Computed values

- H at an interstitial site in amorphous In-Zn oxide (In:Zn = 5:1 at. ratio), sample #6, 174 atoms: HISS (remark: a learned potential made the glass; the activation energy is too high, to judge by measurements; the highest saddle's energy is only estimated) percolation barrier for migration, referenced to the deepest site, charge +1 1.33 eV
- substitutional Si on Co sites at the Σ11 (113)[1-10] symmetric tilt grain boundary of fluorite-type CoSi2, interface area per antisite atom A = 0.94 nm²: r2SCAN meta-GGA (remark: not checked against measurements; the antisite atom relaxes over 1 Å off that site) energy change on moving the solute from a substitutional site in bulk CoSi2 to the most stable segregation site 0.11 eV
- a shorted capacitor of tetragonal (P4mm) BaTiO3 (001) between Pt(001) electrodes, 17 cation planes thick, ending in BaO, fcc Pt strained to fit the film, abrupt single-domain model: PBEsol with a finer k-mesh on r2SCAN+rVV10 geometries (remark: the same calculation in HSE06 missed its lab check) electron Schottky barrier height with polarization pointing away from the interface 0.47 eV, electron injection barrier at the electrode to which the polarization points 0.91 eV, p-type SBH (polarization away from the interface) 1.37 eV, hole Schottky barrier height with polarization pointing toward the interface 0.92 eV
- gas-phase dissociative ionization e⁻ + MoO2(Me-amd) → MoO(Me-amd) + O⁺ + 2 e⁻, Me-amd: N,N'-dimethylacetamidinato: B2GP-PLYP-D3(BJ)//ωB97X-D3(BJ) (remark: not checked against measurements) E_th (thermochemical, 0 K) 20.75 eV
- Si–O bond cleavage in Si(OH)3-OSiH3 (a cluster model of SiO2) by aqueous F⁻ in the presence of NH4⁺, associative reaction path, 1 M etchant as a preformed complex, 3 added explicit waters: ωB97M-V/SMD//B3LYP-D4 (remark: this method missed its lab check) free energy of activation ΔG_act (25 °C, max. rise from reactants or any prior minimum) 59.9 kJ mol⁻¹, log10 of the reaction rate per bond in 1/s from the Eyring equation at 25 °C with the preassociated etchant complex at 1 M 2.3
- a free-standing (100) film of 8 cation layers cut from antipolar orthorhombic (Pbca) HfO2, indexed on a 10.0 × 5.2 × 5.0 Å cell, bare: r2SCAN+rVV10 (remark: this method missed its lab check) cation interlayer relaxation Δd_1,2 vs. bulk (counted from the surface inward, top and bottom averaged) -2.2 %, cation interlayer relaxation Δd_2,3 vs. bulk (counted from the surface inward, top and bottom averaged) 0.2 %, cation interlayer relaxation Δd_3,4 vs. bulk (counted from the surface inward, top and bottom averaged) 0.0 %, cation interlayer relaxation Δd_4,5 vs. bulk (counted from the surface inward, top and bottom averaged) 0.1 %
- layered hexagonal (held flat) AlN with Ca on 8.33% of the cation sites and V on 4.17% of the cation sites, stress-free, one quasi-random Al42Ca4V2N48 cell: DFT-LDA (remark: not checked against measurements) a-axis lattice parameter 3.328 Å, lattice parameter c 4.180 Å
- 180° domain boundary on (11-20) in wurtzite Al0.667Gd0.333N, armchair polarity-inversion boundary, single sample of random alloy occupancy over 240 sites: HSE06 on r2SCAN+rVV10 geometries (remark: not checked against measurements) domain wall formation energy per unit area 211 mJ/m², average domain wall migration barrier per unit area for a one-step advance of a flat wall 184 mJ/m²
- gas-phase reaction SiF2(CH3)2 → SiF2(CH2)(CH3) + H: a collision-limit estimate on r2SCAN-D4//PBE0-D3(BJ) with Lindemann falloff (remark: not checked against measurements) common logarithm of an upper bound to k in s⁻¹ at 300 °C, N2 bath gas at 100 Pa -19.9
- CH3C(CH)CHC(CH3)CH2O adsorbed on Ru(0001): r2SCAN+rVV10//rev-vdW-DF2 (remark: the same calculation in rev-vdW-DF2 missed its lab check) formation energy relative to CH4(g), H2O(g) and H2(g) 4.99 eV
- Si-substituted anatase TiO2 (4 Si on Ti sites per 8 formula units), space group P2221, single quasi-random configuration, relaxed stress-free cell: HSE06 on r2SCAN+rVV10 geometries (remark: not checked against measurements) calculated E_g 3.43 eV
- cristobalite-like GeSe2 (I-42d), W on Ge's site: HSE06 hybrid DFT (remark: a charge may not be stable; a further charge may be stable) max. stable charge state q 2 e
- reaction IrH(PF3)4(g) + 23/2 H2(g) → Ir(s) + 4 PH3(g) + 12 HF(g): RPBE//rev-vdW-DF2 (remark: this method missed its lab check, putting depositions too far uphill) ΔE_rxn (electronic) 5.78 eV, Gibbs free energy of reaction at 200 °C and 1 bar partial pressure of each gas 2.91 eV, Gibbs free energy of reaction at 300 °C and 1 bar partial pressure of each gas 2.15 eV, Gibbs free energy of reaction at 400 °C and 1 bar partial pressure of each gas 1.43 eV
- clean TiN(100) surface, reaction [C2H2N3]* + Ru(EtCp)2 → EtCp* + [C2H2N3]Ru(EtCp)* (Ru(EtCp)2 = bis(ethylcyclopentadienyl)ruthenium) at a full inhibitor layer of 1,2,4-triazole (bound by triazole → C2H2N3* + ½ H2; 5.6 per nm²), lateral cell area 1.78 nm², under 10 Pa of gas: transition-state theory on rev-vdW-DF2//r2SCAN+rVV10 (remark: not checked against measurements; from a constrained structure, not a true saddle; the final products' energy is unknown; with estimated vibrations) log₁₀ of the net reaction rate per surface site (s⁻¹) at 150 °C, side reactions ignored -98.9, log₁₀ of the net reaction rate per surface site (s⁻¹) at 250 °C, side reactions ignored -80.2, log₁₀ of the net reaction rate per surface site (s⁻¹) at 350 °C, side reactions ignored -67.5
- third transition state in the aqueous cleavage of the Si-Si bond of SiH2(SiH3)-SiH3 (a cluster model of silicon) by F⁻ with NH4⁺, 3 further explicit waters, etchant at 1 mol/L, its parts already together, associative path; at this point: Si-O forms and 2 H transfers: ωB97M-V/SMD//B3LYP-D4 net atomic charge of the silicon centre from intrinsic atomic orbitals 0.89 e, charge of the departing Si atom in the intrinsic atomic orbital basis 0.01 e, WBI(Si–O, forming) 0.14
- β-Si3N4(10-10) with 4.5 NH2 and 4.5 NH per nm², etch step (*N)3Si(OH) + H2O(g) → (*N)2Si(OH)2 + *NH (H2O breaking the Si-N back bond), 1.32 nm² cell: HSE06-D3(BJ)//r2SCAN+rVV10 calculated electronic gap of the starting thin slab model, counting surface states 4.79 eV, energy of the highest occupied state of the initial slab, referenced to vacuum -5.65 eV, pre-reaction lowest unoccupied energy level of the slab with respect to vacuum -0.87 eV
- the gas-phase ion-pair formation e⁻ + Au(OH) → Au⁺ + OH⁻ + e⁻: B2GP-PLYP-D3(BJ)//ωB97X-D3(BJ) (remark: not checked against measurements) E_th (thermochemical, 0 K) 9.80 eV
- underdense amorphous InGaZnO4 of density 5.24 g/cm³, O vacancy holding two H (charge +1; as two H on metals; the missing O was bonded to 2 In and 2 Zn; nearest metals In at 2.0 Å, In at 2.2 Å, Zn at 2.2 Å, Zn at 2.3 Å and Ga at 3.4 Å): LAK on r2SCAN geometries (remark: not checked against measurements; a learned potential made the glass; this form is never the stable one in HSE06) rms width of the whole ESR spectrum from In, Ga and H hyperfine coupling 13.9 mT, overall ESR hyperfine broadening from In, Ga and H nuclei (standard deviation σ, single dominant nucleus excluded) 8.8 mT, normalized participation ratio of the spin density (~170-atom cell) 0.059
- yttrium (Y) (P6_3/mmc), shear displacement of 1/3[-1-123] across the (11-22) slip plane: LDA on r2SCAN geometries (remark: not checked against measurements) unstable stacking fault energy γ_usf with relaxation only normal to the slip plane 703 mJ/m²
- gaseous InO2, name: indium dioxide: r2SCAN-D4//ωB97X-D3(BJ) (remark: not checked against measurements; a ground state's spin is unsure) adiabatic ionisation energy 9.69 eV
- wurtzite AlN with Ca on 8.33% of the cation sites and Hf on 8.33% of the cation sites, stress-free, one quasi-random Al40Ca4Hf4N48 cell: r2SCAN+rVV10 V per cation 22.40 Å³, c/a 1.575, mean wurtzite internal parameter u 0.3866
- gas-phase reaction SnF4 + NH3 → SnF3(NH2) + HF: transition-state theory on PBE0-D3(BJ) (remark: not checked against measurements; the saddle lies below the separated products; the reactants first form a complex; the barrier from the reactants' complex may be much higher) log10 of the pseudo-first-order rate constant in s⁻¹ at 100 Pa of co-reactant and 200 °C 4.1, log10 of the pseudo-first-order rate constant in s⁻¹ at 100 Pa of co-reactant and 300 °C 3.9, log10 of the pseudo-first-order rate constant in s⁻¹ at 100 Pa of co-reactant and 400 °C 3.7
- alpha-Al2O3 (R-3c), Hf on Al's site, net spin 0 μB at charge -1 and 1 μB at charge -2: HISS (remark: such values missed their lab check) emission FWHM at 0 K for hole capture in charge state -2 0.71 eV
- nitrogen substituting for oxygen in amorphous indium zinc oxide with In:Zn = 1:2, charge +1, as N bonded to an O, with O bonded to Zn at 2.08 Å, Zn at 2.10 Å, In at 2.14 Å, and N bonded to Zn at 1.98 Å, Zn at 2.06 Å, In at 2.23 Å, In at 2.43 Å: r2SCAN meta-GGA (remark: a learned potential made the glass) d(O–N) 1.547 Å, largest harmonic vibrational wavenumber with only the defect atoms free to move 756 cm⁻¹, q_Bader of that O -0.90 e, q_Bader of that N -0.94 e
- SiO2 on Si(110), interstitial H (charge -1; 8.2 Å into the Si from the interface; nearest its centre are H at 0.0 Å, Si at 1.7 Å and Si at 2.4 Å) in a stack: PBEsol on HSE06 geometries (remark: atoms' shifts narrowly missed their lab check; one small model of the interface) change in initial-state Si 2p binding energy caused by the defect at one atom 1.7 Å from its centre -0.45 eV, change in initial-state Si 2p binding energy caused by the defect at one atom 2.4 Å from its centre -0.33 eV, defect-induced initial-state Si 2p binding-energy shift averaged over 2 atoms 2.5 Å from the defect center -0.32 eV, defect-induced initial-state Si 2p binding-energy shift averaged over 3 atoms 2.6 Å from the defect center -0.44 eV, defect-induced initial-state Si 2p binding-energy shift averaged over 3 atoms 2.9 Å from the defect center -0.26 eV, change in initial-state Si 2p binding energy caused by the defect at one atom 4.2 Å from its centre -0.56 eV
- an isolated pair of neutral H and Si atoms, lowest electronic state found, head-on collision, by centre-of-mass energy: scalar-relativistic CCSD(T) (remark: not checked against measurements) r_min at 1 eV 1.031 Å, r_min at 3 eV 0.963 Å, r_min at 10 eV 0.821 Å, r_min at 30 eV 0.629 Å, r_min at 100 eV 0.3839 Å, r_min at 300 eV 0.2196 Å
- BH2OC(CH3)(CHC(CH3)(O))(ads) on Co(0001): rev-vdW-DF2 longest intra-adsorbate O-C bond length 1.45 Å, length of the longest C-C bond within the adsorbed species 1.51 Å
- bare W(110) slab, reaction [C4H3N]H* + HfCp(NMe2)3 → [C4H3N]Hf(C5H5)(NMe2)2* + HNMe2 (HfCp(NMe2)3 = (cyclopentadienyl)tris(dimethylamido)hafnium) at a full inhibitor layer of pyrrole (bound by pyrrole → C4H4N* + ½ H2; 4.7 per nm²), 1.48 nm² supercell: optB88-vdW//r2SCAN+rVV10 (remark: not checked against measurements; an unconfirmed saddle) TS energy relative to separated reactants 0.23 eV, ΔE‡ (from the adsorbed state) 1.49 eV
- H-passivated Si(100)-2×1 with each dimer atom bonded to one H, reaction Si-H* + Mo(cht)(CO)3 → Si-Mo(CO)3(cht·H)* (Mo(cht)(CO)3 = tricarbonyl(cycloheptatriene)molybdenum), lateral cell area 1.18 nm², under 10 Pa of gas: transition-state theory on r2SCAN+rVV10 (remark: this method missed its lab check on sticking probabilities) Arrhenius activation energy of the reaction from the adsorbed state at 250 °C 1.05 eV, lg(A/s⁻¹) for the forward reaction of the adsorbed reactant, T = 250 °C 12.8, log10[k(250 °C)/s⁻¹] for the adsorbed precursor state reacting 2.7, log10 of the backward rate constant (s⁻¹) at 250 °C 6.7, log10 of forward reaction events per site per second at 250 °C, disregarding the reverse reaction -6.6
- Al-terminated L12 Al3Sc(100) under a thin melt-quenched SiO2 layer, 38 atoms/nm² layer, averaged over 2 samples, 134 Å² surface cell: PBEsol + Boltzmann transport (remark: the same calculation in r2SCAN missed its lab check on pure metals; a learned potential made the layer) non-specularity 1 − p of electron scattering (0 if specular) 0.694, (ρ − ρ_bulk)·d per surface of a thick film 18.47 μΩ cm nm
- gallium monoarsenide (GaAs), iridium incorporated on the gallium sublattice: r2SCAN with HSE06 band edges (remark: spin-orbit coupling matters here, and is left out; less sure for a partly filled d or f shell) charge-state transition level (+/0) referenced to the VBM 0.55 eV, donor ionization energy (+/0) 0.81 eV, acceptor ionization energy (0/-) 0.99 eV, charge-state transition level (0/-) under the CBM 0.37 eV
- SF6 on Cl-terminated Si0.5Ge0.5(100)-(2×1), with one Cl per dimer atom, molecular adsorption, coverage 0.82 nm⁻²: RPBE-D3//r2SCAN+rVV10 (remark: not checked against measurements; one random arrangement of the alloy) adsorption energy, defined as E(adsorbate/surface) − E(surface) − E(free adsorbate) -0.12 eV